Formula & Space group & Theory & Average Drude plasma frequency [eV] \\
\hline
YAuAl2 & Cmcm & r2SCAN, from the Fermi surface & 3.66 \\
FePt$_{8}$ & I4/mmm, #139 & r2SCAN, from the Fermi surface & 6.33 \\
MgAuSb & F$\bar{4}$3m, #216 & r2SCAN, from the Fermi surface & 2.58 \\
CaAgSn & P$\bar{6}$m2, #187 & PBEsol, from the Fermi surface & 3.10 \\
Ti$_{4}$N$_{3}$ & R$\bar{3}$m, #166 & r2SCAN, from the Fermi surface & 3.53 \\
SbTe$_{2}$ & P$\bar{3}$m1, #164 & r2SCAN+rVV10, from the Fermi surface & 4.89 \\
LiSb$_{2}$Te$_{4}$ & R$\bar{3}$m, #166 & r2SCAN+rVV10, from the Fermi surface & 3.04 \\
SrAu$_{3}$Al$_{3}$ & Pmmn, #59 & r2SCAN, from the Fermi surface & 4.72 \\
In$_{4}$Se & I4/m, #87 & r2SCAN+rVV10, from the Fermi surface & 6.20 \\
ZrInSn & Cmcm, #63 & r2SCAN, from the Fermi surface & 4.33 \\
V2WMo & Fm-3m & r2SCAN, from the Fermi surface & 7.74 \\
TaPd$_{3}$ & Pm$\bar{3}$m, #221 & r2SCAN, from the Fermi surface & 4.14 \\
Sb$_{2}$AsTe & R$\bar{3}$m, #166 & r2SCAN, from the Fermi surface & 9.34 \\
HfTa$_{3}$C$_{4}$ & Pm$\bar{3}$m, #221 & r2SCAN, from the Fermi surface & 7.35 \\
Ba$_{2}$PtZn & Amm2, #38 & r2SCAN, from the Fermi surface & 3.05 \\
Ta5Ge3 & I4/mcm & r2SCAN, from the Fermi surface & 2.42 \\
Ti3MoC4 & R-3m & r2SCAN, from the Fermi surface & 4.00 \\
NaLi$_{2}$Ag$_{2}$ & P4/mmm, #123 & r2SCAN, from the Fermi surface & 5.81 \\
Ag$_{3}$Sb & Pmmn, #59 & r2SCAN, from the Fermi surface & 3.31 \\
Y$_{2}$ZrN$_{3}$ & P$\bar{3}$m1, #164 & r2SCAN, from the Fermi surface & 4.71 \\
tantalum(III) nitride & P$\bar{6}$2m, #189 & r2SCAN, from the Fermi surface & 3.24 \\
Zr4NbC5 & R-3m & r2SCAN, from the Fermi surface & 3.91 \\
Pt$_{4}$Cu$_{5}$Al & P$\bar{1}$, #2 & r2SCAN, from the Fermi surface & 5.71 \\
Chevrel-phase NdMo$_{6}$S$_{8}$ & - & r2SCAN+rVV10, from the Fermi surface & 1.49 \\
Hf9Mo4B & P63/mmc & r2SCAN+rVV10, from the Fermi surface & 1.94 \\
HfGe & Cmcm, #63 & r2SCAN, from the Fermi surface & 3.77 \\
NaMgAu & Pnma & r2SCAN, from the Fermi surface & 5.05 \\
ScNb$_{3}$C$_{4}$ & Pm$\bar{3}$m, #221 & r2SCAN, from the Fermi surface & 5.77 \\
Zr$_{2}$AlSi$_{2}$ & P4/mbm, #127 & r2SCAN, from the Fermi surface & 3.78 \\
beta-Nb2N & P-31m & r2SCAN+rVV10, from the Fermi surface & 3.91 \\
Pd$_{5}$InSe & P4/mmm, #123 & r2SCAN+rVV10, from the Fermi surface & 3.42 \\
Pd4Cu & I4/mmm & r2SCAN, from the Fermi surface & 5.94 \\